DFT results

Task: estimate the rev-vdW-DF2 result for an ordered monolayer of the aminosilane C12H29NSi (O-H* + R-SiMe2(NMe2) → O-SiMe2R* + HNMe2, R = octyl) on Si(111), with one OH on each top Si atom (2.23 molecules per nm², 2 per cell).
Answer: total number of gauche linkages in the tails 0 per cell, ⟨N_bonds⟩ (molecule–surface) 1 per molecule and mean d(Si_mol–O_surf) 1.67 angstrom

Q: What does transition-state theory with Eckart tunneling on PBE0-D3(BJ)//ωB97X-D3(BJ) give for the gas-phase reaction Si(CH3)3(NH2) + NH3 → Si(CH3)2(NH2)2 + CH4 (remark: the same calculation in ωB97M-V missed its lab check on rates)?
A: The log₁₀[k_∞(100 °C)/(cm³ molec⁻¹ s⁻¹)] is -39.9, the log₁₀[k_∞(200 °C)/(cm³ molec⁻¹ s⁻¹)] is -34.5, the log₁₀[k_∞(300 °C)/(cm³ molec⁻¹ s⁻¹)] is -30.9 and the log₁₀[k_∞(400 °C)/(cm³ molec⁻¹ s⁻¹)] is -28.3.

Q: What does RPBE ΔSCF on r2SCAN+rVV10 geometries give for a Ru atom (bonded to 5 C, and to 2 Cu of the surface) of intact adsorbed tricarbonyl(1,3-cyclohexadiene)ruthenium on bare Cu(111) slab (θ = 1.14 nm⁻²) (remark: its lab check passed, but had no case like this; partly dissociated, with a bond stretched by over 18%; its calibration, in a metal, may not carry over; at best metastable, as a reacted form is lower; less sure for a transition metal in a compound)?
A: The Ru 3d5/2 core-level binding energy relative to E_F (calibrated against one experimental peak) is 280.31 eV.

Q: What does r2SCAN give for the P vacancy at the P-core 90° Shockley partial in cubic indium phosphide (F-43m, No. 216) (Burgers vector 1/6⟨112⟩, line along ⟨110⟩, glide plane (111), core structure: glide set, with the double-period reconstruction, one defect per 16.7 Å of line) (remark: not checked against measurements; a neighbour fills the vacancy at the core or in the bulk)?
A: The (+1/-1) transition level above the bulk valence band maximum for the defect in bulk material is 0.76 eV.